Computed values

Calculations on H in an interstitial position (H_i) in hexagonal Pt2Te (#194) with r2SCAN meta-GGA yield a binding energy of one added H atom of -0.22 eV, a volume that one added H atom takes up of 5.0 Å³ and a change of the cell's net moment with one H atom added of 0.00 μB.

Calculations on Cd5TeSe4 (I-4) with r2SCAN meta-GGA yield an electronic permittivity by r2SCAN of 6.77.

With r2SCAN meta-GGA, we obtain for orthorhombic Fe2Co3Al (#65) a density of 7.66 g/cm³, an energy above competing phases of 16 meV/atom, a cohesive energy of 4.83 eV/atom and a states at Fermi level of 0.17 per eV per atom.

With r2SCAN+rVV10, we obtain for monoclinic PbZrO4 (#13) a density of 7.72 g/cm³, an energy above competing phases of 39 meV/atom and a cohesive energy of 5.79 eV/atom.